DFT results

crystal  system  functional  remark  result
SiH₃(NiPr₂) on an amorphous Al₂O₃ film surface with [OH] = 7.2 nm⁻²  molecularly adsorbed at 0.90 per nm²  rev-vdW-DF2//r2SCAN+rVV10  not checked against measurements; one small patch, and a learned potential made the glass; the surface is metastable, as it has a lower form  adsorption energy E_ads (negative = exothermic) -0.86 eV
CH4 adsorbed on W(110)  -  optB88-vdW//rev-vdW-DF2  the same calculation in rev-vdW-DF2 missed its lab check  E_ads (negative if bound) -0.15 eV